Simulation summary

Be2S6SeTeZn6 [Pm, No. 6] by HSE06 (remark: doubtful: it includes the strain energy of another functional's geometry) → E_mix (ref. BeZn3S3Se and BeZn3S3Te, both R3m) 2.932 meV per atom